Simulation summary

Within HSE06, a vacancy of W in free-standing monolayer WS2 (2H) under 2% biaxial compression (remark: such values missed their lab check) is found to have a charge-state transition level (0/1−) referenced to the VBM of 1.34 eV, a charge-state transition level (0/1−) under the CBM of 1.21 eV, an ε(0/-1) vs. vacuum of -4.69 eV, a charge-state transition level (1−/2−) referenced to the VBM of 2.39 eV, a charge-state transition level (1−/2−) under the CBM of 0.16 eV and an ε(-1/-2) vs. vacuum of -3.64 eV.
an adatom of Ti on free-standing monolayer GeS (puckered) was studied in dielectric-dependent range-separated hybrid r2SCAN (remark: the same atoms are lower as another defect; such values missed their lab check), where its charge-state transition level (2+/1+) referenced to the VBM equals 0.64 eV, its charge-state transition level (2+/1+) under the CBM equals 2.82 eV, its ε(+2/+1) vs. vacuum equals -5.50 eV, its charge-state transition level (1+/0) referenced to the VBM equals 1.33 eV, its charge-state transition level (1+/0) under the CBM equals 2.13 eV and its ε(+1/0) vs. vacuum equals -4.81 eV.
Within rev-vdW-DF2, the F adatom on freestanding monolayer buckled arsenene (remark: depends on the cell's size; such values missed their lab check) is found to have a charge-state transition level (1+/0) referenced to the VBM of 0.20 eV, a charge-state transition level (1+/0) under the CBM of 1.36 eV and an ε(+1/0) vs. vacuum of -5.29 eV.
Within DD-r2SCAN, the point defect Sb_N in beta-silicon nitride (space group P63/m) (on the N site with 3 Si neighbours at a mean 1.74 Å, net spin 1 μB at charge +3 and 0 μB at charge +2, in a metastable form at charge +2) (remark: it has rearranged away from the named sites) is found to have a charge-state transition level (3+/2+) referenced to the VBM of 1.02 eV and a charge-state transition level (3+/2+) under the CBM of 5.93 eV.
Within DD-RSH-CAM, the point defect As_i in monoclinic ordered Sc0.125Al0.875N (space group Cm) (an ordered alloy) (remark: a lower state may be missing; the guest may have taken a host atom's site; this method missed its lab check) is found to have a charge-state transition level (1−/3−) referenced to the VBM of 5.31 eV and a charge-state transition level (1−/3−) under the CBM of 0.70 eV.
The (H_i + Vac_O) complex in zircon-type hafnium silicate (in its lowest form at each charge) was studied in DD-r2SCAN (remark: a doubtful electronic state; not checked against measurements), where its charge-state transition level (2−/3−) referenced to the VBM equals 7.46 eV, its d(ET − EV)/dp, -2/-3 level equals 18 meV/GPa and its ∂(E_CBM − ε(-2/-3))/∂P equals 6 meV/GPa.
Within r2SCAN, the (Vac_Ga + B_Ga) complex in wurtzite gallium nitride (net spin 2 μB at charge -1 and 1 μB at charge -2) (remark: this method missed its lab check) is found to have a charge-state transition level (1−/2−) referenced to the VBM of 1.36 eV and a charge-state transition level (1−/2−) under the CBM of 1.00 eV.
The point defect Na_Ti in rutile titanium dioxide (space group P42/mnm) was studied in r2SCAN with HSE06 band edges (remark: the host's gap is unsure; the carriers probably lie mostly on the host's atoms), where its charge-state transition level (1+/3−) referenced to the VBM equals 0.55 eV and its charge-state transition level (1+/3−) under the CBM equals 2.83 eV.
Se substitutional at the Hf site of freestanding single-layer 1T-HfSe2 was studied in HSE06 (remark: one charge is never the lowest in HSE06 (negative U); such values missed their lab check), where its charge-state transition level (0/1−) referenced to the VBM equals 1.50 eV, its charge-state transition level (0/1−) under the CBM equals -0.14 eV, its ε(0/-1) vs. vacuum equals -4.63 eV, its charge-state transition level (1−/2−) referenced to the VBM equals 1.34 eV, its charge-state transition level (1−/2−) under the CBM equals 0.02 eV and its ε(-1/-2) vs. vacuum equals -4.79 eV.
The point defect Cr_i in tetragonal perovskite barium titanate was studied in DD-RSH-CAM (remark: the perfect host is probably unstable at 0 K; a lower state may be missing; less sure for a partly filled d or f shell; an unsure finite-size correction; this method missed its lab check), where its charge-state transition level (6+/3+) referenced to the VBM equals 0.56 eV and its charge-state transition level (6+/3+) under the CBM equals 3.79 eV.
Be on Si's site in Si2ON2 (space group Cmc21) was studied in r2SCAN with HSE06 band edges + a polaron self-interaction correction (remark: an unsure finite-size correction; a charge may not be stable; the host's gap may be too narrow; the carriers probably lie mostly on the host's atoms), where its charge-state transition level (1−/2−) referenced to the VBM equals 2.65 eV and its charge-state transition level (1−/2−) under the CBM equals 3.97 eV.
Within rev-vdW-DF2, a single Zr-for-Cl substitution in a free-standing monolayer of beta-ZrNCl (remark: depends on the cell's size; a carrier spreads over the cell; such values missed their lab check) is found to have a charge-state transition level (2+/1+) referenced to the VBM of 0.92 eV, a charge-state transition level (2+/1+) under the CBM of 0.99 eV and an ε(+2/+1) vs. vacuum of -5.96 eV.
The point defect N_O in monoclinic gallium oxide (on the O site with 3 Ga neighbours at a mean 1.91 Å, net spin 1 μB at charge +4 and 0 μB at charge +3) was studied in HISS (remark: it has rearranged away from the named sites; the same atoms are lower as another defect; one charge is never the lowest (negative U); the spin is unsure; this method missed its lab check), where its charge-state transition level (4+/3+) referenced to the VBM equals 1.77 eV and its charge-state transition level (4+/3+) under the CBM equals 3.62 eV.
Within HSE06, the point defect Mg_Hf in baddeleyite-type hafnium oxide (net spin 1 μB at charge +1 and 0 μB at charge 0) (remark: the same atoms are lower as another defect) is found to have a charge-state transition level (1+/0) referenced to the VBM of 0.64 eV and a charge-state transition level (1+/0) under the CBM of 5.08 eV.
Within HSE06, the point defect Ta_i in t-zirconia (remark: a lower state may be missing; spin-orbit coupling matters here, and is left out; less sure for a partly filled d or f shell; the host's gap may be too narrow; this method missed its lab check) is found to have a charge-state transition level (3+/1+) referenced to the VBM of 3.82 eV and a charge-state transition level (3+/1+) under the CBM of 1.92 eV.
Within DD-RSH-CAM, the point defect W_i in monoclinic boron carbide (B4C) (space group Cm) (remark: a lower state may be missing; spin-orbit coupling matters here, and is left out; less sure for a partly filled d or f shell; this method missed its lab check) is found to have a charge-state transition level (0/1−) referenced to the VBM of 2.74 eV, a charge-state transition level (0/1−) under the CBM of 1.27 eV, a charge-state transition level (1−/2−) referenced to the VBM of 3.22 eV and a charge-state transition level (1−/2−) under the CBM of 0.80 eV.
Within DD-RSH-CAM, Ta on Ga's site in zinc-blende GaAs (space group F-43m) (remark: spin-orbit coupling matters here, and is left out; less sure for a partly filled d or f shell; a charge may not be stable) is found to have a charge-state transition level (2+/1+) referenced to the VBM of 0.15 eV and a charge-state transition level (2+/1+) under the CBM of 1.42 eV.
The point defect Si_S in zinc-blende cadmium sulfide was studied in DD-RSH-CAM, where its charge-state transition level (4+/2+) referenced to the VBM equals 1.33 eV, its charge-state transition level (4+/2+) under the CBM equals 1.35 eV, its charge-state transition level (2+/0) referenced to the VBM equals 1.69 eV, its charge-state transition level (2+/0) under the CBM equals 0.99 eV, its charge-state transition level (0/1−) referenced to the VBM equals 2.02 eV and its charge-state transition level (0/1−) under the CBM equals 0.66 eV.
Within DD-RSH-CAM, the point defect Al_Pb in tetragonal perovskite lead titanate (remark: this method missed its lab check) is found to have a charge-state transition level (1+/0) referenced to the VBM of 2.84 eV and a charge-state transition level (1+/0) under the CBM of 1.04 eV.
Within r2SCAN+rVV10 with HSE06 band edges + a hydrogenic model with r2SCAN's band mass, the point defect B_Te in alpha-germanium telluride (space group R3m) (remark: spin-orbit coupling matters here, and is left out; this method missed its lab check) is found to have a charge-state transition level (0/1−) referenced to the VBM of 0.00 eV, a charge-state transition level (0/1−) under the CBM of 0.72 eV, a charge-state transition level (1−/2−) referenced to the VBM of 0.00 eV, a charge-state transition level (1−/2−) under the CBM of 0.72 eV, a charge-state transition level (2−/3−) referenced to the VBM of 0.01 eV and a charge-state transition level (2−/3−) under the CBM of 0.71 eV.
an adatom of O on free-standing monolayer BiOCl was studied in HSE06 (remark: the same atoms are lower as another defect; such values missed their lab check), where its charge-state transition level (0/1−) referenced to the VBM equals 1.85 eV, its charge-state transition level (0/1−) under the CBM equals 1.92 eV, its ε(0/-1) vs. vacuum equals -6.33 eV, its charge-state transition level (1−/2−) referenced to the VBM equals 2.26 eV, its charge-state transition level (1−/2−) under the CBM equals 1.51 eV and its ε(-1/-2) vs. vacuum equals -5.92 eV.
Within DD-RSH-CAM + a hydrogenic model with r2SCAN's band mass, the point defect Si_In in zinc-blende indium arsenide (remark: spin-orbit coupling matters here, and is left out; this method missed its lab check) is found to have a charge-state transition level (1+/0) referenced to the VBM of 0.53 eV and a charge-state transition level (1+/0) under the CBM of 0.00 eV.
free-standing ML GaTe containing a same-plane V_TeV_Te divacancy was studied in dielectric-dependent range-separated hybrid r2SCAN (remark: such values missed their lab check), where its charge-state transition level (1+/0) referenced to the VBM equals 0.72 eV, its charge-state transition level (1+/0) under the CBM equals 2.11 eV, its ε(+1/0) vs. vacuum equals -5.37 eV, its charge-state transition level (0/1−) referenced to the VBM equals 1.62 eV, its charge-state transition level (0/1−) under the CBM equals 1.22 eV and its ε(0/-1) vs. vacuum equals -4.47 eV.
Pt substituting for Mo in free-standing monolayer 2H-MoSe2 was studied in rev-vdW-DF2 (remark: such values missed their lab check), where its charge-state transition level (2+/1+) referenced to the VBM equals -0.65 eV, its charge-state transition level (2+/1+) under the CBM equals 2.14 eV, its ε(+2/+1) vs. vacuum equals -6.18 eV, its charge-state transition level (1+/0) referenced to the VBM equals 0.24 eV, its charge-state transition level (1+/0) under the CBM equals 1.25 eV and its ε(+1/0) vs. vacuum equals -5.29 eV.
Within r2SCAN+rVV10, a vacancy of N in free-standing monolayer h-BN (remark: such values missed their lab check) is found to have a charge-state transition level (1+/0) referenced to the VBM of 2.04 eV, an ε(+1/0) vs. vacuum of -4.01 eV, a charge-state transition level (0/1−) referenced to the VBM of 4.23 eV and an ε(0/-1) vs. vacuum of -1.81 eV.
Within HSE06, the point defect As_i in zinc-blende boron phosphide (remark: a lower state may be missing; not converged with the cell's size; this method missed its lab check) is found to have a charge-state transition level (1+/0) referenced to the VBM of 0.65 eV, a charge-state transition level (1+/0) under the CBM of 1.32 eV, a charge-state transition level (0/1−) referenced to the VBM of 1.17 eV and a charge-state transition level (0/1−) under the CBM of 0.79 eV.
Interstitial H in C (space group Fd-3m) was studied in G0W0 from r2SCAN + r2SCAN relaxation energies (remark: the host's gap may be too narrow; not converged with the cell's size; not checked against measurements), where its charge-state transition level (1+/0) referenced to the VBM equals 1.83 eV and its charge-state transition level (0/1−) referenced to the VBM equals 4.29 eV.
Within HSE06, the point defect Nb_Si in tetragonal zirconium silicate (ZrSiO4) (space group I41/amd) (remark: less sure for a partly filled d or f shell; the host's gap may be too narrow; this method missed its lab check) is found to have a charge-state transition level (1+/0) referenced to the VBM of 4.76 eV, a charge-state transition level (1+/0) under the CBM of 1.69 eV, a charge-state transition level (0/1−) referenced to the VBM of 5.59 eV and a charge-state transition level (0/1−) under the CBM of 0.86 eV.
Within r2SCAN+rVV10 on r2SCAN geometries, amorphous Si3N4 with one added Ir atom (mean over cells' lowest sites) (remark: not checked against measurements; a learned potential made the glass; the guest binds to a flaw of the glass in some cells; charge or spin leaves the guest in some cells; an electronic state is unsure; inside a band) is found to have a charge-state transition level (3+/2+) referenced to the VBM of -0.04 eV.
The point defect S_O in rock-salt magnesium oxide (in its lowest form at each charge) was studied in HSE06 (remark: not checked against measurements), where its charge-state transition level (2+/1+) referenced to the VBM equals 0.46 eV, its d(ET − EV)/dp, +2/+1 level equals -32 meV/GPa and its ∂(E_CBM − ε(+2/+1))/∂P equals 96 meV/GPa.
The point defect Hg_Al in w-aluminum nitride (net spin 1 μB at charge 0 and 0 μB at charge -1) was studied in HSE06, where its charge-state transition level (0/1−) referenced to the VBM equals 1.22 eV and its charge-state transition level (0/1−) under the CBM equals 4.38 eV.
N on Se's site beside a vacancy of Se across the layer in free-standing monolayer 2H-WSe2 was studied in HSE06 (remark: such values missed their lab check), where its charge-state transition level (1+/0) referenced to the VBM equals 0.63 eV, its charge-state transition level (1+/0) under the CBM equals 1.44 eV, its ε(+1/0) vs. vacuum equals -4.84 eV, its charge-state transition level (0/1−) referenced to the VBM equals 1.55 eV, its charge-state transition level (0/1−) under the CBM equals 0.53 eV and its ε(0/-1) vs. vacuum equals -3.92 eV.